First-principles data

CaAu<sub>9</sub>Al<sub>2</sub> (No. 141) was studied in r²SCAN, where its ε″ (interband, 3 eV) equals 5.0 and its ε″ (interband, 5 eV) equals 5.1.

Within r²SCAN, CaMgAuIn (No. 36) is found to have an elastic stiffness C44 of 24.9 GPa, an elastic stiffness C55 of 46.4 GPa and an elastic stiffness C66 of 29.6 GPa.

MgVNi<sub>2</sub> (No. 123) was studied in r²SCAN, where its average QTAIM atomic volume of Mg equals 5.9 Å³, its average QTAIM atomic volume of V equals 10.0 Å³ and its average QTAIM atomic volume of Ni equals 18.7 Å³.

Within r²SCAN, TaPt3 (Pmmn) is found to have a d<sub>NN</sub>(Ta–Pt) of 2.77 angstrom and a minimum Pt–Pt interatomic distance of 2.78 angstrom.

LaY<sub>6</sub>In (No. 123) was studied in r²SCAN, where its logarithmic volume derivative of the magnetic moment equals 0.81 and its hydrostatic bulk modulus equals 39.6 GPa.

ZnMnIn4Se8 (P-4) was studied in r²SCAN+rVV10, where its V<sub>zz</sub> at the Zn nucleus equals -0.177 ×10²¹ V/m², its asymmetry parameter η of the Zn EFG tensor equals 0.01, its Zn NQCC (absolute value) equals 0.521 MHz, its highest-frequency Zn NQR line equals 0.156 MHz, its V<sub>zz</sub> at the Mn nucleus equals -0.54 ×10²¹ V/m² and its asymmetry parameter η of the Mn EFG tensor equals 0.01.

K(HF)<sub>2</sub>(AsF<sub>6</sub>) (No. 12) was studied in r²SCAN, where its calculated band gap E<sub>g</sub> equals 6.7 eV.

Within r²SCAN, SrBiPaO<sub>2</sub> (No. 107) is found to have a convex hull distance ΔE<sub>hull</sub> of 0.0 meV per atom, a cohesive energy of the solid of 5.94 eV per atom, a ρ of 8.82 g/cc and a SOC-corrected formation energy of -2.735 eV per atom.

Pd<sub>5</sub>In<sub>2</sub>Sb (No. 139) was studied in r²SCAN, where its electronic density of states at the Fermi level N(E<sub>F</sub>) equals 0.42 per eV per atom.

V<sub>3</sub>Mn<sub>2</sub>Fe (No. 123) was studied in r²SCAN, where its modulus of rigidity equals 88.6 GPa, its Young's modulus E equals 206 GPa, its Poisson coefficient equals 0.16, its ρ equals 6.65 g/cc, its hydrostatic bulk modulus equals 102 GPa and its universal anisotropy index A^U equals 0.02.

Se2S (P1) was studied in r²SCAN+rVV10 shifted to the HSE06 gap, where its calculated onset energy in excess of the band gap E<sub>g</sub> equals 0.14 eV, its threshold energy for direct absorption of 10 per micrometer equals 2.95 eV, its absorption coefficient at 589 nm from direct transitions equals 0.00 per μm and its theoretical maximum power conversion efficiency of a 0.5 μm thick solar cell from direct absorption equals 10.9 %.

Within r²SCAN, CaNi<sub>4</sub>SbP<sub>2</sub> (No. 123) is found to have an avg. Bader charge (Ca) of 1.38 e, an avg. Bader charge (Ni) of -0.04 e, an avg. Bader charge (Sb) of 0.11 e and an avg. Bader charge (P) of -0.66 e.